formula & symmetry & system & method & remark & result & experimental value \\
\hline
triclinic cadmium mercury telluride (Cd$_{4}$Hg$_{3}$Te$_{7}$) & P1, No. 1 & - & HSE06 & - & theoretical widest gap near the Fermi level 0.754 eV; theoretical gap between filled and empty levels 0.754 eV & - \\
anatase titanium dioxide & - & ε$_{biaxial}$ = -1%, strain plane (001) & PBE0 & - & theoretical widest gap near the Fermi level 4.511 eV; theoretical gap between filled and empty levels 4.511 eV & unstrained TiO2 (anatase, I41/amd): band gap = 3.2 eV (bulk value) \\
RuRh2NiAl4 & P4mm & (110) surface, 10.5 Å film & r2SCAN & - & mean distance to the nearest neighbour 2.501 Å; distance between the film's outermost nuclei 8.485 Å; shortest distance between two atoms 2.388 Å & - \\
monoclinic Mg-Ir-Zn compound Mg$_{2}$IrZn$_{2}$(0 0 1) slab & C2/c, No. 15 & slab thickness = 6.6 Å & r2SCAN+SOC & doubtful: it includes the strain energy of another functional's geometry & surface energy 1.28 J/m² & - \\
monoclinic iron silicide (Fe$_{13}$Si$_{2}$) & C2/m, No. 12 & - & r2SCAN & doubtful & lowest optical phonon at the zone centre (negative if imaginary) 141.8 cm⁻¹ & - \\
tetragonal Zr-Ag-In compound Zr$_{5}$AgIn$_{4}$(1 0 1) slab & P4/mmm, No. 123 & slab thickness = 9.2 Å & optB88-vdW & - & density of states within about 0.2 eV of the Fermi level 0.906 states/eV per atom & - \\
monoclinic Pd$_{2}$GeO$_{6}$ & C2/m, No. 12 & free-standing 2D crystal, 3L & HLE16 & - & mean electron mass 1.32 electron masses & - \\
tetragonal strontium rhodium palladium phosphide (SrRhPdP$_{2}$) & I$\bar{4}$m2, No. 119 & Li substituting for Pd (Li$_\text{Pd}$), substitution level 1/5 & HSE06 & doubtful: it includes the strain energy of another functional's geometry & substitution energy -0.07 eV & - \\
PdAu4Al & Amm2 & (010) surface, 6.0 Å film & HISS+SOC & doubtful & density of states within about 0.2 eV of the Fermi level 0.204 states/eV per atom & - \\
hexagonal Ir-Rh-Cu compound IrRh$_{3}$Cu$_{3}$(0001) slab & P6$_{3}$/m, No. 176 & slab thickness = 6.5 Å & r2SCAN & - & density of states within about 0.2 eV of the Fermi level 1.109 states/eV per atom & - \\
monoclinic niobium telluride (Nb$_{2}$Te$_{3}$) & P2$_{1}$/m, No. 11 & (0 1 0) face, slab thickness = 8.9 Å & HISS & - & density of states within about 0.2 eV of the Fermi level 0.369 states/eV per atom & - \\
CrB-type strontium monogermanide(0 0 1) slab & Cmcm, No. 63 & slab thickness = 6.2 Å & r2SCAN & - & density of states within about 0.2 eV of the Fermi level 1.090 states/eV per atom & - \\